When orthorhombic Be2MnBr6 (space group Ibam) is calculated with r²SCAN+U+rVV10, the Bader partial charge averaged over Be sites is 1.69 e, the Bader partial charge averaged over Mn sites is 1.33 e and the Bader partial charge averaged over Br sites is -0.78 e.

We ran r²SCAN on Hf2GaAl (space group Amm2) and found that its Bader partial charge averaged over Hf sites is 1.03 e, its Bader partial charge averaged over Ga sites is -1.75 e and its Bader partial charge averaged over Al sites is -0.30 e.

We ran r²SCAN on rhombohedral K2TiTeO6 (space group R3) and found that its Bader partial charge averaged over K sites is 0.87 e, its Bader partial charge averaged over Ti sites is 2.34 e, its Bader partial charge averaged over Te sites is 3.38 e and its Bader partial charge averaged over O sites is -1.24 e.

When tetragonal LiAcOBr2 (space group P4/nmm) is calculated with r²SCAN, the Bader partial charge averaged over Li sites is 0.92 e, the Bader partial charge averaged over Ac sites is 2.23 e, the Bader partial charge averaged over O sites is -1.44 e and the Bader partial charge averaged over Br sites is -0.85 e.

When tetragonal ZrTi2AgC (space group P4/mmm) is calculated with r²SCAN, the Bader partial charge averaged over Zr sites is 1.60 e, the Bader partial charge averaged over Ti sites is 1.35 e, the Bader partial charge averaged over Ag sites is -1.93 e and the Bader partial charge averaged over C sites is -2.38 e.

When monoclinic LaHoPdSe3 (space group P2_1/m) is calculated with r²SCAN, the Bader partial charge averaged over La sites is 1.79 e, the Bader partial charge averaged over Ho sites is 1.84 e, the Bader partial charge averaged over Pd sites is -0.27 e and the Bader partial charge averaged over Se sites is -1.12 e.

We ran r²SCAN on Tl2AgRhF6 (space group Fm-3m) and found that its Bader partial charge averaged over Tl sites is 0.90 e, its Bader partial charge averaged over Ag sites is 0.87 e, its Bader partial charge averaged over Rh sites is 1.61 e and its Bader partial charge averaged over F sites is -0.71 e.

When tetragonal Ag2AuAsS4 (space group I-4) is calculated with r²SCAN, the Bader partial charge averaged over Ag sites is 0.47 e, the Bader partial charge averaged over Au sites is 0.23 e, the Bader partial charge averaged over As sites is 1.11 e and the Bader partial charge averaged over S sites is -0.57 e.

We ran r²SCAN on V3Mo (space group Fm-3m) and found that its Bader partial charge averaged over V sites is 0.37 e and its Bader partial charge averaged over Mo sites is -1.12 e.

When triclinic Ca2MnTaO6 (space group P-1) is calculated with r²SCAN+U, the Bader partial charge averaged over Ca sites is 1.61 e, the Bader partial charge averaged over Mn sites is 1.86 e, the Bader partial charge averaged over Ta sites is 2.97 e and the Bader partial charge averaged over O sites is -1.34 e.

When orthorhombic Sc2NiSn6 (space group Cmmm) is calculated with r²SCAN, the Bader partial charge averaged over Sc sites is 1.44 e, the Bader partial charge averaged over Ni sites is -0.54 e and the Bader partial charge averaged over Sn sites is -0.39 e.

When orthorhombic CaPdGa (space group Pnma) is calculated with r²SCAN, the Bader partial charge averaged over Ca sites is 1.37 e, the Bader partial charge averaged over Pd sites is -1.24 e and the Bader partial charge averaged over Ga sites is -0.13 e.